Simulation summary

Task: estimate the r²SCAN result for Si on C's site near the interface of SiO2 on the polar faces of 4H-SiC (0.4 Å into the 4H-SiC from interface 2, the C face, (000-1), of 4H-SiC against SiO2, at a site bonded to 4 Si) (remark: one site in one model; one charge is only metastable; the same calculation in HSE06 missed its lab check).
Answer: transition level above valence band of 4H-SiC (0/-1) 4.13 eV